H3O⁺-mediated hydrolytic rupture of the Ti–N bond of the oxidized titanium nitride surface model TiF3-NH2 in aqueous acid, 3 further explicit waters, etchant at 1 mol/L, hydrolysis by ωB97M-V/C-PCM//B3LYP-D4 (remark: this method missed its lab check; the change with temperature is unreliable; the metal has fewer neighbors than in many solids, so may react far more easily than its film; the metal may hold too few waters; ωB97M-V's barriers on metals are below measured ones) => per-bond log10 TST rate (rate in s⁻¹) for 1 M etchant at T = 80 °C 3.0, per-bond log10 TST rate (rate in s⁻¹) for 1 M etchant at T = 160 °C 5.0
orthorhombic Si2N2O (disilicon dinitride oxide) in Cmc21, #36, (B_Si + B_Si) complex, charge -1, spin 1/2, about C1 symmetry, nucleus: B with 1 O at 1.46 Å and 3 N at 1.55 to 1.68 Å, part of the defect, 1.68 Å from the atom with the most spin by HSE06 hybrid DFT (remark: in a test radical the isotropic part was over 25% off the all-electron value) => isotropic ¹¹B hyperfine coupling constant -15.1 MHz, A_dip(¹¹B) (A∥ = A_iso + 2A_dip) 2.02 MHz
bare Mo(110), band of the in-plane vibration of H bonded to three Mo (mixed with the up-and-down vibration of H bonded to three Mo; 2 modes per cell) at the reacting site after the step Me* → CH2* + H* (earlier: Me is adsorbed alone), 1.1 nm² cell by DFT (PBEsol) (remark: not checked against measurements; the product may have lower forms) => IR band intensity per simulation cell (electric field along the surface normal) 0.4 km/mol
the reaction CH3OH* → CH2OH* + H* on Ir(111) precovered with 2.9 CH2CHCH2 per nm², 1.03 nm² cell by optB88-vdW//rev-vdW-DF2 (remark: the same calculation in rev-vdW-DF2 missed its lab check on clean surfaces' barriers; it binds differently on the clean surface) => transition-state energy relative to that on the clean surface, both referenced to the gas phase 0.31 eV
Fe substituting for In near the a-HfO2/a-In3GaZn2O8 interface, 0.7 Å into the amorphous In3GaZn2O8 from interface 2, at a site bonded to 6 O by HSE06 hybrid DFT (remark: one site in one model) => net magnetic moment (spin only) in charge state 0 5 Bohr magnetons, d(Fe–O), shortest bond of the Fe atom, q = 0 1.891 angstrom, q_IAO(Fe), charge state 0 1.80 e, Hirshfeld spin on the main spin-bearing atom, Fe, q = 0 4.20 Bohr magnetons
Ru in P63/mmc, randomly placed Mo atoms on Ru sites, 12.0 per 100 lattice sites, atoms at rest, averaged over directions by PBEsol + Kubo-Greenwood => residual (zero-temperature) resistivity 14.5 μΩ cm, concentration-normalised residual resistivity of the defects 1.2 μΩ cm per % of sites
Ge(110) capped by a monolayer of F, one on each topmost Ge, etch step F(g) → F (on the site's own Ge), with the surface's Ge-Ge parted (the first reaction of F• near the Ge-Ge back bond of (*Ge)(*GeF)GeF2; once the site has reacted with 1 F2), 1.36 nm² cell by r2SCAN+rVV10 (remark: not checked against measurements) => energy change from the separated reactants to the product -3.31 eV
zinc-blende GaP in F-43m, Ta on Ga's site, charge +2, atom: P with 1 Ta at 2.39 Å and 3 Ga at 2.44 Å, 2.4 Å from the defect by r2SCAN ΔSCF (remark: such values missed their lab check, which had only other elements; one k-point can split like atoms by about 0.3 eV) => P 2p core-level shift relative to the perfect crystal 0.66 eV, initial-state term of ΔEB(P 2p) (defective minus perfect crystal) 0.69 eV, final-state relaxation contribution to the P 2p BE shift from the perfect-lattice value -0.03 eV
alpha-aluminum(III) oxide in R-3c, #167, (N_O + Zn_Al) complex, charge -1, spin 1/2, about C1 symmetry, nucleus: Al with 5 O at 1.89 to 1.95 Å and 1 N at 1.94 Å, 1.94 Å from the atom with the most spin by HSE06 hybrid DFT (remark: the isotropic part lacks core polarization) => isotropic component of the aluminum-27 hyperfine interaction -17.6 MHz, b(²⁷Al) = (A∥ − A_iso)/2 1.17 MHz
bare WC(0001), ending in W, ordered monolayer of the amine C12H27N (R-NH2 → RNH2*, R = dodecyl), 5.47 molecules per nm², 2 per cell by BEEF-vdW on rev-vdW-DF2 geometries (remark: this kind of calculation missed its lab check; such changes were mostly too negative) => work function difference (coated minus uncoated) -3.01 eV
Si (elemental silicon), (Pt_Si + Se_Si) complex, charge 0, spin 1, about C3v symmetry, nucleus: Si with 4 Si at 2.36 Å, 7.7 Å from the atom with the most spin, mean of 6 alike by r2SCAN on HSE06 geometries (remark: the ground state is unsure; sensitive to the k-mesh) => net spin within the atom's Voronoi cell 0.014 electrons
stepped Ni(100) surface with a single Pd adatom at a close-packed step by r2SCAN+rVV10 (remark: this method missed its lab check on barriers) => energy barrier for adatom hops across the upper terrace 0.753 eV, energy barrier for hops parallel to the step, at its lower edge 0.396 eV, step-edge crossing barrier for a downward hop, referenced to the adatom at the upper edge 1.322 eV, EES (hopping), descent saddle relative to terrace saddle 0.569 eV, Ea for step descent by exchange (initial state at the upper step edge) 0.975 eV, Schwoebel barrier for exchange at the step edge (descent saddle less terrace saddle) 0.222 eV
transition state in the aqueous cleavage of the Sn-O bond of Sn(CH3)(OH)2-OSn(OH)2CH3 (a cluster model of a tin-oxo resist) by acid hydrolysis with H3O⁺, 3 further explicit waters, etchant at 1 mol/L, hydrolysis; at this point: Sn-O breaks by B3LYP-D4/C-PCM => Sn–O(leaving group) distance 3.179 angstrom, imaginary frequency (absolute value) 42 cm^-1
monoclinic hafnium(IV) oxide, (C_O + Ca_Hf) complex, in its lowest form at each charge by HSE06 hybrid DFT (remark: the pair may not be bound; the supercell may bias an open shell's anisotropy; not checked against measurements) => formation enthalpy change ΔHf of the defect (q = -3, EF = E_VBM) at -1.5% hydrostatic volumetric strain 338 meV, formation enthalpy change ΔHf of the defect (q = -3, EF = E_VBM) at +1.5% hydrostatic volumetric strain -302 meV, formation enthalpy change of the defect in charge state -3 with -2% equibiaxial strain in the (001) plane, Fermi energy at the valence-band edge 796 meV, formation enthalpy change of the defect in charge state -3 with +2% equibiaxial strain in the (001) plane, Fermi energy at the valence-band edge -701 meV, formation energy change ΔE_form at the VBM for defect charge -3 (uniaxial stress ∥ [100], -1% strain) 196 meV, formation energy change ΔE_form at the VBM for defect charge -3 (uniaxial stress ∥ [100], +1% strain) -197 meV
complexation equilibrium [Hg(H2O)6]²⁺ + C5H7O2⁻ ⇌ [Hg(C5H7O2)(H2O)3]⁺ + 3 H2O in water, ligand, in any protonation state: acetylacetonate by ωB97M-V/SMD//B3LYP-D4 with 12 explicit outer waters (remark: this method missed its lab check; the method's mean absolute error on like measurements is 2.5 log units) => log10 of the association constant at 25 °C 12.6, standard free energy of reaction (ΔG°_r, 25 °C) -71.7 kJ mol⁻¹
gaseous Mn(CF3)(CO)5⁻, doublet, in loosely held pieces, anion of: pentacarbonyl(trifluoromethyl)manganese by ωB97X-D3(BJ) => E_ZPE 1.435 eV
gaseous TaCl4(Me-amd), name: tetrachloro(N,N'-dimethylacetamidinato)tantalum by binary-encounter-Bethe (BEB) theory on Hartree-Fock orbitals with an ωB97M-V threshold (remark: not checked against measurements) => total ionization cross section at an incident electron energy of 70 eV 28.9 Å², total ionization cross section at an incident electron energy of 100 eV 28.2 Å², total ionization cross section at an incident electron energy of 200 eV 22.4 Å², total ionization cross section at an incident electron energy of 500 eV 13.1 Å², total ionization cross section at an incident electron energy of 1000 eV 7.95 Å²
gas-phase addition of N2H4 to Nb((CH3)3CN)(N(CH3)2)3 to give Nb((CH3)3CNH)(N(CH3)2)3(NH2NH) (with N2H4 as the second reactant) by PW6B95-D3(BJ)//ωB97X-D3(BJ) (remark: not checked against measurements) => H(TS) − H(separated reactants) at 298 K on the singlet (S = 0) surface 75.6 kJ mol⁻¹
amorphous ZrO2 on amorphous SiO2, Zr atom (bonded to 7 O at 2.01 to 2.60 Å; 3.0 Å from the defect's centre; 0.8 Å into the amorphous ZrO2 from the interface) at an O vacancy (charge 0; 2.8 Å into the amorphous ZrO2 from the interface) in a stack by PBEsol ΔSCF on HSE06 geometries (remark: atoms' shifts narrowly missed their lab check; one small model of the interface; includes a wider rearrangement of the stack; atoms move off their sites) => Zr 3d chemical shift relative to the same atom in the absence of the defect -1.48 eV, initial-state part of the defect-induced Zr 3d BE shift (same atom, with vs. without the defect) -0.51 eV, screening part of the defect-induced Zr 3d core-level shift (same atom, with vs. without the defect) -0.97 eV
SiH2I on Cp-covered CoSi(100) (mixed Co/Si termination, initially 1.9 Cp ligands per nm²), 1.56 nm² cell by RPBE//rev-vdW-DF2 (remark: the same calculation in rev-vdW-DF2 missed its lab check on clean surfaces) => energy of formation from SiH4(g), HI(g) and H2(g) -1.51 eV
post-reaction complex of the gas-phase protolysis RuO(OH)2F2 + H2O → RuO(OH)3F + HF, singlet by ωB97X-D3(BJ) => Ru-F bond length (bond that breaks during the reaction) 3.64 angstrom, Mayer bond order (MBO) of the Ru–F bond cleaved during the reaction 0.00, H-O bond length (bond that breaks during the reaction) 2.69 angstrom, Mayer bond order (MBO) of the H–O bond cleaved during the reaction 0.00, d(Ru–O) for the bond formed by the reaction 1.85 angstrom, Mayer bond order of the Ru–O bond formed in the reaction 0.98
amorphous indium gallium oxide with an atomic In:Ga ratio of 2:1, In atom (with a share of the trapped electrons; neighbours O at 2.14, 2.19, 2.23, 2.27 and 2.44 Å; nearest metal Ga at 3.14 Å; 2.06 Å from the defect) at an O vacancy (charge 0; the missing O was bonded to 2 In and 2 Ga; nearest metals Ga at 1.6 Å, In at 2.1 Å, Ga at 2.2 Å, In at 2.4 Å and Ga at 3.4 Å) by HSE06 on r2SCAN geometries (remark: such values missed their lab check, which had only other elements; a learned potential made the glass; the structure isn't a minimum in HSE06; the sign means little, as η is near 1) => ¹¹⁵In quadrupolar coupling constant C_Q 122 MHz, EFG asymmetry parameter η 0.92
rutile GeO2 in P42/mnm, Cu on Ge's site, charge 0, spin 3/2, about Cs symmetry by r2SCAN on HSE06 geometries => integrated spin density summed over all Cu sites 1.07 electrons, integrated spin density summed over all Ge sites -0.03 electrons, integrated spin density summed over all O sites 1.96 electrons
rhombohedral LaAlO3 in R-3c, Re on Al's site, with the pure elements as reservoirs by r2SCAN with HSE06 band edges (remark: not checked against measurements) => formation energy (EF = Eg/2) 5.64 eV, thermodynamically stable charge state at EF = E_VBM + Eg/2 1 e
H interstitial in amorphous In-Hf-O (In:Hf = 5:1) by DD-PBE0 (remark: a learned potential made the glass; not checked against measurements; some of its traps are shallow in r2SCAN, and may ionise in a larger cell) => σ of ε(+1/-1) over sites 0.25 eV, σ[ε(+1/-1)] over sites, any downhill hops included for each charge state 0.23 eV
interstitial O in amorphous In-Zn oxide (In:Zn = 1:1), at a site where it rests at charge 0 as a peroxide ion, with O bonded to Zn at 1.96 Å, Zn at 2.09 Å, and O bonded to Zn at 2.06 Å, In at 2.13 Å, Fermi level at the conduction band minimum, against ½O2 by HISS (remark: a learned potential made the glass; not checked against measurements, and a related check on crystals missed; one site in one model) => charged-state formation energy (q = 0) 0.75 eV, charged-state formation energy (q = -2) -1.14 eV
cyclo[CCHCH2CHCHCHCHCH] adsorbed on Al/Cu-terminated θ-CuAl2(101) by optB88-vdW//rev-vdW-DF2 (remark: the same calculation in rev-vdW-DF2 missed its lab check) => formation energy referenced to gas-phase CH4 and H2 8.81 eV
bixbyite diindium trioxide in Ia-3, #206, Co_In, on the In site with 6 O neighbours at a mean 2.18 Å, net spin 1 μB at charge +1 and 2 μB at charge 0, in a metastable form at charge 0 by HISS + one-dimensional multiphonon theory with HSE06 coupling (remark: a lower electronic state was found; from an extrapolated curve; other routes probably dominate; depends on where the coupling is taken; such values missed their lab check badly, and real capture can be far faster) => electron trapping cross-section at 300 K, direct multiphonon mechanism, trap charge +1 before capture 4.7e-18 cm²
Si0.5Ge0.5(100)-p(2×2) buckled dimers + 13.1 O/nm² (adsorbed on the bare surface), removal of one surface atom as Ge(g), 1.23 nm² cell by RPBE//r2SCAN+rVV10 (remark: not checked against measurements; a rebuilt layer, which a real surface needn't reach; an upper bound; one random arrangement of the alloy) => energy of removal at the most favourable site found, using surface ligands where any are needed 3.78 eV
rearranged, initially bare β-Si3N4(0001) with 4.0 N/nm² each replaced by 3 Br, 1.50 nm² cell by r2SCAN+rVV10 (remark: a rebuilt layer, which a real surface needn't reach) => ΔV_vac relative to the unmodified surface, referenced to the bulk-like potential in the slab interior 0.22 eV
I41/amd TiO2 (anatase) as a freestanding (101) slab 6 cation layers thick, 2×1 cell, bare, doped with 2 Ga for Ti and 1 O vacancy per 39 Å² cell, dopants in the middle layers by one-shot HSE06 on r2SCAN+rVV10 orbitals and geometries (remark: not checked against measurements; one-shot gaps come out too wide in this compound; the k-mesh can miss a band edge) => EA (higher-vacuum-level surface) 4.08 eV, EA (lower-vacuum-level face) 4.02 eV, calculated band gap Eg (counting any surface states) 4.36 eV
hexagonal La2O3 in P-3m1, Zn on La's site, charge 0, spin 1/2, about Cs symmetry, nucleus: La with 7 O at 2.34 to 2.79 Å, 2.75 Å from the atom with the most spin, mean of 2 alike by r2SCAN on HSE06 geometries (remark: a lower, rearranged state exists) => net spin within the atom's Voronoi cell -0.006 electrons